{"formula": "WSSe", "sg": "R3m, #160", "case": "nanosheet, layer count 1", "xc": "MS2", "remark": "doubtful", "ionization energy [eV]": 5.9}
{"formula": "WMo", "sg": "Pmmm, #47", "case": "zirconium atom occupying a tungsten lattice site (next to 4 Mo and 4 W), dopant: Zr, 25%", "xc": "PBEsol", "density of states within about 0.4 eV of the Fermi level [states/eV per atom]": 0.523}
{"formula": "Cu2Sb-type MnAlGe", "sg": "P4/nmm", "case": "(001) surface, 11.7 Å film", "xc": "r2SCAN", "net moment [μB/atom]": 1.0}
{"formula": "Bi2Sb2Te5Se", "sg": "Cm, #8", "xc": "PBE+D3(BJ)", "lattice constant a [Å]": 20.05, "lattice constant b [Å]": 4.290, "lattice constant c [Å]": 7.429, "density [g/cm³]": 7.218, "mean distance to the nearest neighbour [Å]": 3.003, "β of the conventional cell [°]": 97.11}